Computed values

## titanium zinc cobalt nitride Ti₄ZnCoN₂ [Amm2], +1.2% biaxial strain in the (010) plane
HSE06 results
density of states within about 0.2 eV of the Fermi level: 0.413 states/eV per atom
energy relative to the unstrained cell: 4.398 meV/atom
mean in-plane stress, positive in tension: 4.845 GPa

## hexagonal WC, +1.6% uniaxial strain along [0001]
rev-vdW-DF2 results
density of states within about 0.2 eV of the Fermi level: 0.131 states/eV per atom
energy relative to the unstrained cell: 7.337 meV/atom
uniaxial stress, positive in tension: 14.06 GPa

## intermetallic Cu₂In₃ [P-3m1]
r2SCAN results
density of states within about 0.2 eV of the Fermi level: 0.376 states/eV per atom
Drude plasma energy (mean over directions): 7.549 eV
Drude plasma energy (in the basal plane): 7.641 eV
Drude plasma energy (along c): 7.363 eV
resistivity times mean free path, ρλ (mean over directions): 9.914 10⁻¹⁶ Ω m²
resistivity times mean free path, ρλ (in the basal plane): 9.839 10⁻¹⁶ Ω m²

## hafnium silicide HfSi₂ [P6₂22]
LDA (VWN) results
density of states within about 0.2 eV of the Fermi level: 0.355 states/eV per atom

## RuPt2Zn [I-4m2]
r2SCAN results
density of states within about 0.2 eV of the Fermi level: 0.924 states/eV per atom
mean Fermi velocity: 2.079 10⁵ m/s
Drude plasma energy (mean over directions): 2.964 eV
Drude plasma energy (in the basal plane): 3.053 eV
Drude plasma energy (along c): 2.777 eV
resistivity times mean free path, ρλ (mean over directions): 16.76 10⁻¹⁶ Ω m²

## intermetallic La₂PdIrGa₄ [Amm2]
optB88-vdW results
density of states within about 0.2 eV of the Fermi level: 0.627 states/eV per atom

## ordered Ba₀.₅Sr₁.₅CoPdN [Fmmm]
r²SCAN+SOC results
density of states within about 0.2 eV of the Fermi level: 0.403 states/eV per atom

## intermetallic TaMo₄ [I4/m], +1.2% biaxial strain in the (001) plane
r2SCAN results
density of states within about 0.2 eV of the Fermi level: 0.456 states/eV per atom
energy relative to the unstrained cell: 7.404 meV/atom
mean in-plane stress, positive in tension: 5.938 GPa